First-principles data

Formula; Symmetry; Theory; Result
WZrBaO₆; P3̄1c, #163; r2SCAN; "m_h (∥ ab) 1.3 m₀; hole effective mass along [001] 1.6 m₀"
YAg₂RbCl₆; R3, #146; r2SCAN+rVV10; "m_h (∥ ab) 2.1 m₀; hole effective mass along [001] 1.3 m₀"
Tl₂U₃O₂₀I₄; P1̄, #2; r2SCAN; "effective hole mass at 5 degrees from the direction perpendicular to the a–c plane 2.9 m₀; valence-band hole effective mass at an angle of 20° to a 21 m₀"
Cr₂Ba₃H₁₂; P3̄m1, #164; r2SCAN; m_h (∥ ab) 26 m₀
NiAs-type MgSe; P63/mmc; r2SCAN; "m_h (∥ ab) 1.2 m₀; hole effective mass along [001] 2.6 m₀"
LiCaInN2; P21/c; r2SCAN; "m_h* (18° from c) 0.58 m₀; hole mass along the b-axis 1.5 m₀; hole effective mass at 18 degrees from the direction perpendicular to the bc plane 1.7 m₀"
ZnY₂O₄; C2/m, #12; r2SCAN; "valence-band hole effective mass at an angle of 8° to a 1.1 m₀; hole mass along the b-axis 2.6 m₀; m_h at 8° to the (001) plane normal 6.8 m₀"
C₆H₉ClN₂O₆P₂; P1̄, #2; r2SCAN+rVV10; "effective hole mass 14° away from the [11̄1] direction 2.9 m₀; effective hole mass 18° away from the [101̄] direction 7.3 m₀; effective hole mass at 17 degrees from the direction perpendicular to the a–c plane 24 m₀"